LAK on r2SCAN geometries run on a-InGaZnO4, H atom (neighbours Ga at 1.59 Å (which has 3 O), Ga at 1.82 Å (4 O); nearest O at 2.44 and 2.50 Å; H at 2.21 Å) at an O vacancy holding two H (charge 0; as two H on metals; the missing O was bonded to 1 In and 2 Ga; nearest metals Ga at 2.0 Å, Ga at 2.0 Å, In at 2.4 Å, Zn at 2.9 Å and Zn at 3.0 Å) (remark: such values missed their lab check, which had only other elements; a learned potential made the glass) finished: ²H quadrupole coupling C_Q (eQV_zz/h) = 0.094 MHz, EFG tensor asymmetry = 0.13